Simulation summary

scalar-relativistic CCSD(T) run on isolated neutral H–Sn diatomic system, lowest-lying state found, unrestricted orbitals (remark: unlike r2SCAN's) finished: net number of unpaired spins (0.8 Å apart) = 1
PBE0-D3(BJ) on r2SCAN+rVV10 geometries run on non-crystalline Al2O3, reaction Al-O + H2S → Al-SH + H-O of one molecule with one Al-O bond, attack on the Al of an AlO4 unit at one 1.77 Å bond chosen for a low saddle point, leaving O shared by 3 Al at 91° and 138° to that bond (remark: barely checked against measurements; a learned potential made the glass; other bonds change too; probably about 0.2 eV too low, to judge by coupled cluster on molecules; the search is unsure in glasses with a metal; the attacked bond doesn't fully break) finished: transition-state energy (relative to the free gas and the empty glass) = 0.62 eV, activation barrier (from the molecule's lowest state beside the bond) = 0.37 eV
optB88-vdW on rev-vdW-DF2 geometries run on bare monoclinic ZrO2(-111), ordered monolayer of the thiol C4H10S (R-SH → RS* + H*, R = butyl, H* on a surface anion) (remark: not checked against measurements; a small difference, which magnifies errors; at one density or more, protons moved, so the layer isn't quite the equation's product) finished: reaction energy per added molecule (on going from 2.25 to 4.51 per nm², negative if favourable) = -1.1 eV
HSE06 run on monoclinic hafnium oxide, substitutional niobium on the hafnium site (Nb_Hf), total magnetization (μB): 0 for q = +1, 1 for q = 0 (remark: such values missed their lab check) finished: relaxation energy (charge +1, from the geometry of charge 0) = 0.92 eV, Huang Rhys factor (charge +1, from the geometry of charge 0) = 15, effective phonon energy (charge +1, along the +1/0 configuration coordinate) = 55 meV, relaxation energy (charge 0, from the geometry of charge +1) = 0.93 eV, Huang Rhys factor (charge 0, from the geometry of charge +1) = 16, effective phonon energy (charge 0, along the +1/0 configuration coordinate) = 53 meV
r2SCAN run on amorphous In-Ga-Zn-O (In:Ga:Zn = 1:3:2), O atom (bonded to 3 Zn; to 1 Ga and 3 Zn without the defect; 3.46 Å from the defect) at an O vacancy (charge +2; the missing O was bonded to 1 In, 1 Ga and 1 Zn; nearest metals Zn at 2.4 Å, In at 2.9 Å, Ga at 3.2 Å, Ga at 3.3 Å and Ga at 3.4 Å) (remark: not checked against measurements; a learned potential made the glass; without the cell's charged background, about 0.2 eV higher per unit of positive charge; with the core hole its sign may differ) finished: initial-state O 1s binding-energy shift (relative to its element's mean in the defect-free film) = -0.08 eV, initial-state O 1s binding-energy shift (relative to the same atom without the defect) = 0.24 eV
transition-state theory on r2SCAN+rVV10 run on (100)-oriented HfF4 surface, ligand transfer F* + BBr3 → Br* + BFBr2, which hands Br to a top Hf atom (originally bonded to 6 F), 1.52 nm² surface cell (remark: this method missed its lab check on barriers; a lower path may exist) finished: log10 of the rate of crossing the barrier in s⁻¹ (from the gas at 1 Torr, per free site, 150 °C) = 3.4, log10 of the rate of crossing the barrier in s⁻¹ (from the gas at 1 Torr, per free site, 250 °C) = 2.8, log10 of the rate of crossing the barrier in s⁻¹ (from the gas at 1 Torr, per free site, 350 °C) = 2.5, log10 of the rate constant of crossing the barrier in s⁻¹ (from the adsorbed state, 150 °C) = 8.6, log10 of the rate constant of crossing the barrier in s⁻¹ (from the adsorbed state, 250 °C) = 9.5, log10 of the rate constant of crossing the barrier in s⁻¹ (from the adsorbed state, 350 °C) = 10.1
rev-vdW-DF2 with HSE06 band edges run on triclinic HZO in P-1, silicon at an interstitial site (Si_i), chemically ordered alloy, elemental reservoirs (Δμi = 0 for all species) (remark: a lower state may be missing; an unsure finite-size correction; not checked against measurements) finished: formation energy with Fermi level in mid gap = 0.76 eV, most stable charge with Fermi level in mid gap = 4 e
r2SCAN+rVV10 run on (0001)-oriented β-Si3N4 with surface concentrations of 6.0 × 10¹⁴ NH2/cm² and 6.0 × 10¹⁴ NH/cm², C atom (in C3H9Si; bonded to 3 H and Si; one of 3 alike) of the adsorbed product of the step N-H* + SiMe3Cl → N-SiMe3* + HCl, surface coverage 0.67 nm⁻² (remark: the product may have lower forms) finished: bond length C-H = 1.09 Å, bond length C-Si = 1.87 Å, height above the adsorbate-free surface's top heavy atom = 2.5 Å
ωB97M-V/SMD//B3LYP-D4 run on the aqueous cleavage of the Si-O bond of Si(OH)3-OHf(OH)3 (a cluster model of a silicate of Hf) by HF, 3 further explicit waters, etchant at 1 mol/L, associative path (remark: this method missed its lab check; includes the metal's uptake of water; the metal may hold too few waters; forms with a further bridge, which can be much lower, were left out) finished: electronic energy of the reactant complex relative to the separated reactants = -140.0 kJ/mol, electronic energy of the first transition state relative to the separated reactants (Si-F forms) = -108.6 kJ/mol, electronic energy of the first intermediate relative to the separated reactants (adduct) = -116.6 kJ/mol, electronic energy of the second transition state relative to the separated reactants (2 H transfers) = -80.0 kJ/mol, electronic energy of the second intermediate relative to the separated reactants (adduct) = -131.6 kJ/mol, electronic energy of the third transition state relative to the separated reactants (Si-O breaks) = -101.9 kJ/mol
rev-vdW-DF2 run on otherwise H-covered Si(001)-2×1, band of the Si-H stretch of SiH2 bonded to Cl and Ge (2 modes per cell) at the reacting site after the step SiH2Cl2(g) → SiH2Cl* + Cl* (at neighbouring atoms of two dimers in one row (bare Ge and bare Ge)), 2.4 nm² cell (remark: the product may have lower forms) finished: mean length of the stretching bonds = 1.496 Å
rev-vdW-DF2 run on Ru(C6H6) on the (0001) surface of ruthenium (remark: this method missed its lab check) finished: formation energy (against Ru(s), CH4(g) and H2(g)) = 5.68 eV
HSE06-D3(BJ)//r2SCAN+rVV10 run on amorphous SiO2 with a surface OH concentration of 4.1 per nm², reaction O-H* + O-SiH2(NHtBu)* → (O)2SiH2* + tBuNH2 (later ligand exchange; following O-H* + SiH2(NHtBu)2 → O-SiH2(NHtBu)* + tBuNH2; the grafted Si is bonded to one O of the surface), 1.45 nm² surface cell (remark: not checked against measurements; one patch of a glass that a learned potential made) finished: reaction energy (to the separated products, at the best site found) = 0.39 eV